At the r2SCAN level, MnSeF [P3m1] shows a N(E) within ~0.2 eV of E_F of 0.325 states/eV per atom, a mean Fermi velocity ⟨v_F⟩ of 3.195 10⁵ m/s, a spin polarisation near the Fermi level of 99.99 % and a maximum site-projected spin moment of 3.994 Bohr magnetons. According to HSE03, YZn₂Si₂ [No. 12] has a N(E) within ~0.2 eV of E_F of 0.298 states/eV per atom.